Computed values

rutile TiO2, clean (110) surface, ordered monolayer of the carboxylic acid C19H38O2 (R-COOH → RCOO* + H*, R = octadecyl, H* on a surface anion) | r2SCAN+rVV10 on rev-vdW-DF2 geometries (remark: this kind of calculation missed its lab check; sensitive to the slab's thickness; at one density or more, not every molecule is bonded to the surface; at one density or more, protons moved, so the layer isn't quite the equation's product) | packing density with the lowest energy per molecule among 2.61, 3.49 and 5.23: 2.61 molecules/nm²